{"compound": "monoclinic ZrO2", "space_group": "P21/c", "system": "Zn on Zr's site, net spin 0 μB at charge 0 and 1 μB at charge -1", "method": "DD-r2SCAN", "remark": "one charge is never the lowest (negative U); the host also self-traps holes; such values missed their lab check", "Franck-Condon photoionization energy for hole release from charge 0 [eV]": 5.97}